Simulation summary

formula & symmetry & case & functional & surface energy [J/m2] \\
\hline
Nb2Sn & I4/mmm & (001) surface, 18.1 Å film & r2SCAN meta-GGA & 3.26 \\